At the r2SCAN level, a tantalum atom occupying a hafnium lattice site next to a zirconium atom occupying a hafnium lattice site in monoclinic hafnium oxide (charge +1, atom: O with 1 Ta at 2.05 Å, 2 Hf at 2.19 to 2.29 Å and 1 Zr at 2.33 Å, 2.1 Å from the defect) shows a Bader charge of O (ground state) of -1.32 e and a change in the Bader charge of O (from the perfect crystal) of 0.03 e.
According to DD-RSH-CAM, Sr on Hf's site in HfSiO4 in I41/amd has a distance from the Sr atom to its nearest neighbour, O (charge 0) of 2.25 Å, a displacement of the Sr atom from the lattice site (charge 0) of 0.20 Å, a distance from the Sr atom to its nearest neighbour, O (charge -1) of 2.26 Å, a displacement of the Sr atom from the lattice site (charge -1) of 0.09 Å, a distance from the Sr atom to its nearest neighbour, O (charge -2) of 2.31 Å and a displacement of the Sr atom from the lattice site (charge -2) of 0.00 Å.